Computed values

crystal	case	functional	remark	result
amorphous ternary oxide containing gallium and zinc in a mole ratio of 1 to 1	Zn atom (bonded to 4 O; 2.53 Å from the defect) at an O vacancy holding one H (charge -1; as H on metal; the missing O was bonded to 2 Ga and 1 Zn; nearest metals Ga at 1.8 Å, Ga at 1.8 Å, Zn at 2.4 Å, Zn at 3.0 Å and Zn at 3.3 Å)	LAK on r²SCAN geometries	such values missed their lab check; a learned potential made the glass; metals trap two of the electrons	quadrupole coupling C_Q of ⁶⁷Zn -28.1 MHz
amorphous In-Ga-Zn oxide (In:Ga:Zn = 1:3:6)	Zn atom (bonded to 4 O; 3.42 Å from the defect) at an O vacancy holding one H (charge -1; as H on metal; the missing O was bonded to 1 Ga and 3 Zn; nearest metals Zn at 1.7 Å, Ga at 1.8 Å, Zn at 2.1 Å, Zn at 2.1 Å and Ga at 3.4 Å)	LAK on r²SCAN geometries	such values missed their lab check; a learned potential made the glass; it may ionize in a larger cell; metals trap two of the electrons, and in HSE06 such forms are almost never as stable as charge +1	quadrupole coupling C_Q of ⁶⁷Zn -32.8 MHz
amorphous ternary oxide containing indium and zinc in a mole ratio of 1 to 5	Zn atom (bonded to 4 O; 3.09 Å from the defect) at interstitial H (charge +1; as a hydroxyl; nearest metals Zn at 2.2 Å, Zn at 2.3 Å, Zn at 2.5 Å, Zn at 2.8 Å and Zn at 2.9 Å)	r²SCAN	such values missed their lab check; a learned potential made the glass	quadrupole coupling C_Q of ⁶⁷Zn 22.6 MHz; field-gradient asymmetry η 0.42
a-InGaZnO (In:Ga:Zn = 2:1:3)	Zn atom (bonded to 4 O at 1.94 to 2.02 Å), defect-free, melt-quenched sample 7	r²SCAN	such values missed their lab check; a learned potential made the glass	quadrupole coupling C_Q of ⁶⁷Zn -16.2 MHz; field-gradient asymmetry η 0.86
a-InGaZnO (In:Ga:Zn = 1:2:1)	Zn atom (bonded to 5 O; 3.34 Å from the defect) at an O vacancy holding two H (charge 0; as two H on metals; the missing O was bonded to 2 Ga and 1 Zn; nearest metals Ga at 1.7 Å, Zn at 2.6 Å, Ga at 2.6 Å, Ga at 3.1 Å and Ga at 3.1 Å)	HSE06 on r²SCAN geometries	such values missed their lab check; a learned potential made the glass; includes a lasting rearrangement of the glass	quadrupole coupling C_Q of ⁶⁷Zn 23.5 MHz
amorphous ternary oxide containing gallium and zinc in a mole ratio of 1 to 5	Zn atom (neighbours O at 1.96, 2.04, 2.10 and 2.30 Å; H at 1.68 Å; nearest metal Zn at 2.67 Å; 1.68 Å from the defect) at interstitial H (charge -1; as H on metal; nearest metals Zn at 1.7 Å, Zn at 1.8 Å, Zn at 2.8 Å, Zn at 3.3 Å and Zn at 3.4 Å)	HSE06 on r²SCAN geometries	such values missed their lab check; a learned potential made the glass; usually not the lowest form at this charge	quadrupole coupling C_Q of ⁶⁷Zn -20.0 MHz; field-gradient asymmetry η 0.23
amorphous In-Zn oxide (In:Zn = 1:2)	Zn atom (neighbours O at 1.92, 2.01, 2.14 and 2.25 Å; H at 1.69 Å; nearest metal Zn at 2.80 Å; 1.69 Å from the defect) at an O vacancy holding one H (charge +1; as H on metal; the missing O was bonded to 1 In and 3 Zn; nearest metals Zn at 1.7 Å, Zn at 2.0 Å, Zn at 2.3 Å, In at 2.8 Å and In at 3.1 Å)	HSE06 on r²SCAN geometries	such values missed their lab check; a learned potential made the glass; includes a lasting rearrangement of the glass	quadrupole coupling C_Q of ⁶⁷Zn -23.7 MHz; field-gradient asymmetry η 0.59
a-InGaZnO (In:Ga:Zn = 1:4:1)	Zn atom (bonded to 5 O; 2.75 Å from the defect) at an O vacancy holding one H (charge -1; as H on metal; the missing O was bonded to 1 In, 2 Ga and 1 Zn; nearest metals Zn at 2.1 Å, In at 2.2 Å, Ga at 2.2 Å, Ga at 2.8 Å and Zn at 3.1 Å)	r²SCAN	such values missed their lab check; a learned potential made the glass; it may ionize in a larger cell; metals trap two of the electrons, and in HSE06 such forms are almost never as stable as charge +1	quadrupole coupling C_Q of ⁶⁷Zn -13.6 MHz; field-gradient asymmetry η 0.72
amorphous In-Ga-Zn oxide (In:Ga:Zn = 2:3:1)	Zn atom (bonded to 6 O; to 5 O without the defect; 2.17 Å from the defect) at interstitial H (charge -1; as a hydroxyl; nearest metals Zn at 2.2 Å, In at 2.4 Å, In at 2.6 Å, In at 2.8 Å and Ga at 3.3 Å)	HSE06 on r²SCAN geometries	such values missed their lab check; a learned potential made the glass; metals trap two of the electrons, and in HSE06 such forms are almost never as stable as charge +1	quadrupole coupling C_Q of ⁶⁷Zn 4.0 MHz
amorphous ternary oxide containing indium and zinc in a mole ratio of 1 to 1	Zn atom (neighbours O at 1.98, 1.99 and 2.08 Å; H at 1.62 Å; nearest metal Zn at 2.73 Å; 1.62 Å from the defect) at an O vacancy holding two H (charge 0; as two H on metals; the missing O was bonded to 2 In and 2 Zn; nearest metals Zn at 2.0 Å, In at 2.1 Å, Zn at 2.5 Å, In at 2.7 Å and In at 3.4 Å)	LAK on r²SCAN geometries	such values missed their lab check; a learned potential made the glass; the structure isn't a minimum in HSE06	quadrupole coupling C_Q of ⁶⁷Zn -19.0 MHz; field-gradient asymmetry η 0.67
amorphous In-Ga-Zn oxide (In:Ga:Zn = 2:1:2)	Zn atom (bonded to 4 O; 2.66 Å from the defect) at an O vacancy (charge +2; the missing O was bonded to 1 In, 1 Ga and 1 Zn; nearest metals Zn at 2.7 Å, Zn at 2.7 Å, Ga at 2.8 Å, In at 3.1 Å and Ga at 3.6 Å)	LAK on r²SCAN geometries	such values missed their lab check; a learned potential made the glass; includes a lasting rearrangement of the glass	quadrupole coupling C_Q of ⁶⁷Zn 47.6 MHz
amorphous In-Ga-Zn oxide (In:Ga:Zn = 1:1:4)	Zn atom (bonded to 4 O; 3.07 Å from the defect) at interstitial H (charge -1; as H on metal; nearest metals Zn at 1.6 Å, Ga at 2.2 Å, Ga at 2.6 Å, Ga at 3.0 Å and Zn at 3.1 Å)	LAK on r²SCAN geometries	such values missed their lab check; a learned potential made the glass; usually not the lowest form at this charge; includes a lasting rearrangement of the glass	quadrupole coupling C_Q of ⁶⁷Zn 19.8 MHz
amorphous ternary oxide containing gallium and zinc in a mole ratio of 1 to 2	Zn atom (bonded to 4 O; 3.38 Å from the defect) at an O vacancy holding two H (charge +2; as one H on metal and a hydroxyl; the missing O was bonded to 4 Zn; nearest metals Zn at 1.8 Å, Zn at 1.9 Å, Zn at 2.1 Å, Zn at 2.4 Å and Zn at 3.4 Å)	LAK on r²SCAN geometries	such values missed their lab check; a learned potential made the glass; the sign means little, as η is near 1	quadrupole coupling C_Q of ⁶⁷Zn 16.0 MHz
amorphous InGaZnO4 generated with a cooling rate of 3 K/ps	Zn atom (bonded to 4 O; to 5 O without the defect; 2.51 Å from the defect) at interstitial H (charge -1; as a hydroxyl; nearest metals Zn at 2.5 Å, In at 2.5 Å, Zn at 2.5 Å, In at 2.6 Å and Zn at 2.6 Å)	r²SCAN	such values missed their lab check; a learned potential made the glass; it may ionize in a larger cell; metals trap two of the electrons, and in HSE06 such forms are almost never as stable as charge +1; includes a lasting rearrangement of the glass	quadrupole coupling C_Q of ⁶⁷Zn -30.1 MHz; field-gradient asymmetry η 0.44
amorphous ternary oxide containing indium and zinc in a mole ratio of 2 to 1	Zn atom (bonded to 5 O at 1.96 to 2.19 Å), defect-free, melt-quenched sample 4	HSE06 on r²SCAN geometries	such values missed their lab check; a learned potential made the glass	quadrupole coupling C_Q of ⁶⁷Zn -19.0 MHz
a-InGaZnO (In:Ga:Zn = 5:1:6)	Zn atom (bonded to 4 O and 1 H; to 5 O without the defect; 1.68 Å from the defect) at an O vacancy with one H 2.5 Å away (charge -1; as H on metal; the missing O was bonded to 2 In and 2 Zn; the metals nearest to the vacant site are In at 1.6 Å, In at 1.9 Å, In at 2.5 Å, Zn at 2.5 Å and Zn at 2.8 Å)	r²SCAN	such values missed their lab check; a learned potential made the glass; it may ionize in a larger cell; metals trap two of the electrons, and in HSE06 such forms are almost never as stable as charge +1; includes a lasting rearrangement of the glass	quadrupole coupling C_Q of ⁶⁷Zn 12.1 MHz; field-gradient asymmetry η 0.54
amorphous Ga-Zn oxide (Ga:Zn = 2:1)	Zn atom (bonded to 4 O; 3.44 Å from the defect) at interstitial H (charge -1; as H on metal; nearest metals Zn at 1.7 Å, Ga at 1.7 Å, Ga at 2.8 Å, Ga at 3.0 Å and Ga at 3.4 Å)	r²SCAN	such values missed their lab check; a learned potential made the glass; usually not the lowest form at this charge; the sign means little, as η is near 1	quadrupole coupling C_Q of ⁶⁷Zn 17.5 MHz; field-gradient asymmetry η 1
amorphous ternary oxide containing gallium and zinc in a mole ratio of 5 to 1	Zn atom (bonded to 5 O at 2.02 to 2.16 Å), defect-free, melt-quenched sample 7	r²SCAN	such values missed their lab check; a learned potential made the glass	quadrupole coupling C_Q of ⁶⁷Zn 25.4 MHz; field-gradient asymmetry η 0.22
amorphous In-Zn oxide (In:Zn = 5:1)	Zn atom (bonded to 5 O; to 4 O without the defect; 2.72 Å from the defect) at an O vacancy holding two H (charge 0; as two H on metals; the missing O was bonded to 2 In and 1 Zn; nearest metals Zn at 2.0 Å, In at 2.2 Å, In at 2.5 Å, Zn at 2.7 Å and In at 3.5 Å)	LAK on r²SCAN geometries	such values missed their lab check; a learned potential made the glass; includes a lasting rearrangement of the glass	quadrupole coupling C_Q of ⁶⁷Zn -17.5 MHz
amorphous ternary oxide containing indium and zinc in a mole ratio of 1 to 3	Zn atom (bonded to 4 O; to 5 O without the defect; 2.99 Å from the defect) at interstitial H (charge +1; as a hydroxyl; nearest metals Zn at 2.4 Å, In at 2.5 Å, Zn at 2.5 Å, In at 2.6 Å and Zn at 3.0 Å)	LAK on r²SCAN geometries	such values missed their lab check; a learned potential made the glass	quadrupole coupling C_Q of ⁶⁷Zn 23.5 MHz
a-InGaZnO (In:Ga:Zn = 3:2:1)	Zn atom (bonded to 5 O; 2.51 Å from the defect) at an O vacancy holding one H (charge +1; as H on metal; the missing O was bonded to 1 In, 2 Ga and 1 Zn; nearest metals Ga at 1.9 Å, In at 2.4 Å, Zn at 2.5 Å, Ga at 2.6 Å and Ga at 3.5 Å)	LAK on r²SCAN geometries	such values missed their lab check; a learned potential made the glass	quadrupole coupling C_Q of ⁶⁷Zn 26.7 MHz
a-InGaZnO (In:Ga:Zn = 10:1:1)	Zn atom (bonded to 4 O; 3.42 Å from the defect) at an O vacancy holding one H (charge -1; as H on metal; the missing O was bonded to 4 In; nearest metals In at 2.0 Å, In at 2.0 Å, In at 2.5 Å, In at 2.5 Å and Zn at 3.4 Å)	r²SCAN	such values missed their lab check; a learned potential made the glass; it may ionize in a larger cell; metals trap two of the electrons, and in HSE06 such forms are almost never as stable as charge +1; the sign means little, as η is near 1	quadrupole coupling C_Q of ⁶⁷Zn 14.2 MHz; field-gradient asymmetry η 0.91